## CHf3Ir (#63)
r2SCAN results
absorption cross section per particle volume (C_abs/V) for a small sphere immersed in water, 400 to 700 nm: 16 μm²/μm³
absorption cross section per particle volume (C_abs/V) for a small sphere immersed in water, 700 to 1350 nm: 5.0 μm²/μm³

## Sc2Pt5Zn (Pbam)
r2SCAN results
absorption cross section per particle volume (C_abs/V) for a small sphere immersed in water, 400 to 700 nm: 8.8 μm²/μm³
absorption cross section per particle volume (C_abs/V) for a small sphere immersed in water, 700 to 1350 nm: 1.9 μm²/μm³